Computed values

When cubic VHf$_3$N in Pm-3m, #221 is calculated with PET-OMat-S (machine-learned potential), the G$_H$ is 84.45 GPa, the Hill-averaged Young's modulus is 214.6 GPa, the C11 is 263.0 GPa, the C12 is 102.1 GPa, the C44 is 87.23 GPa and the isotropic Poisson ratio (VRH) is 0.270.

We ran vdW-DF3-opt1 on tetragonal NbTiSb in I4/mmm, #139 (remark: doubtful: it includes the strain energy of another functional's geometry) and found that its E$_f$ is -0.40 eV atom⁻¹.

We ran DFT (LDA) on cubic W$_2$TiTa in Fm-3m, #225 and found that its computed band gap is 0.00 eV.

We ran DFT-PBEsol on tetragonal Zr$_2$SiGeO$_8$ in I-4m2, #119 and found that its computed smallest direct gap is 4.857 eV.

We ran DFT-r2SCAN on tetragonal In$_3$P$_2$As in I4/mmm, #139 and found that its E$_f$ is -0.10 eV atom⁻¹.

When trigonal Pt$_2$ZrSSe$_5$ in P3m1, #156 (with the lattice vectors of VPt$_2$SSe$_5$) is calculated with vdW-DF-cx, the DOS near E$_F$ (about ±0.2 eV) is 0.161 states/eV per atom.

We ran DFT-PBEsol on orthorhombic Al$_5$GaAs$_6$ in Pmm2, #25 (at 0.5 gigapascals) and found that its low-frequency dielectric constant is 12.1.

We ran HSE06+D3(BJ) on Sb2S7 in P-1 (-2% biaxial strain in the (001) plane) and found that its computed band gap is 1.89 eV.

When rock-salt YAs (with the lattice vectors of NpAs) is calculated with SCAN+rVV10, the DOS near E$_F$ (about ±0.2 eV) is 0.086 states/eV per atom.

We ran LAK on Li6PSe5Cl in F-43m and found that its E$_f$ is -1.08 eV atom⁻¹.

When hexagonal PdCo$_7$ in P-6m2, #187 (+0.5% biaxial strain parallel to (10-10)) is calculated with PBEsol+DMFT, the largest long-lived d-shell local moment in the paramagnetic state is 0.909 Bohr magnetons, the largest unscreened (instantaneous) d-shell local moment is 1.660 Bohr magnetons and the quasiparticle mass enhancement is 2.376.

We ran DFT-HSE06 on 3R-GaCuO$_2$ and found that its effective mass of electrons is 0.46 m_0.

When orthorhombic Cu$_3$Co$_4$Fe in Pmmm, #47 (+3% biaxial strain parallel to (100)) is calculated with DFT-PBEsol, the DOS near E$_F$ (about ±0.2 eV) is 0.988 states/eV per atom, the spin polarisation of the electronic states near the Fermi level is -66.34 %, the largest atomic spin magnetic moment is 2.609 Bohr magnetons, the strain energy E$_s$ is 9.142 meV atom⁻¹ and the mean in-plane normal stress in the tension-positive convention is 3.678 GPa.

When orthorhombic LuLaMgO$_4$ in Aem2, #39 (at 6 gigapascals) is calculated with DFT-r2SCAN, the unit-cell parameter a is 5.497 Å, the lattice parameter b is 5.328 Å, the unit-cell parameter c is 11.78 Å, the mass density is 7.745 g/cc, the mean nearest-neighbor separation is 2.056 Å and the shortest bond length from Mg to its first coordination sphere is 1.930 Å.

When FeI3 in R-3 is calculated with r2SCAN+SOC, the net magnetization is 1.24 μB per atom.

When tetragonal NbMo$_4$ in I4/m, #87 is calculated with DFT-r2SCAN, the DOS near E$_F$ (about ±0.2 eV) is 0.482 states/eV per atom.

When rhombohedral AlGa$_4$AsN$_6$ in R3, #146 is calculated with PET-OMat-S+D3(BJ) (machine-learned potential) (remark: without LO-TO splitting), the ω$_{max}$(Γ) is 735 cm⁻¹.

When monoclinic InFeY in C2/m, #12 is calculated with DFT-PBEsol, the net magnetization is 0.15 μB per atom.

We ran BLYP on cubic SnIrZrLi in F-43m, #216 and found that its atomic volume is 17.9 Å³/atom.

When BaOsF6 in R-3m (at 10 GPa) is calculated with rMS-RPBEl, the largest atomic spin magnetic moment is 1.603 Bohr magnetons.

When tetragonal NiAg$_8$ in I4/mmm, #139 (ε$_{biax}$ = +3% in the (001) plane, all other strains zero) is calculated with r2SCAN+rVV10, the strain energy E$_s$ is 20.50 meV atom⁻¹ and the mean in-plane normal stress in the tension-positive convention is 6.240 GPa.

When hexagonal Ti$_2$TaC$_2$ in P6$_3$/mmc, #194 is calculated with DFT-PBEsol, the DOS near E$_F$ (about ±0.2 eV) is 0.633 states/eV per atom.

We ran DFT-r2SCAN on monoclinic Sn$_3$HgPb$_2$S$_6$ in C2/m, #12 and found that its effective mass of electrons is 0.19 m_0.

We ran DFT-PBEsol on LaCN2Cl in P21/m (-3.6% biaxial strain in the (001) plane, other dimensions held) and found that its low-frequency dielectric constant is 11.5.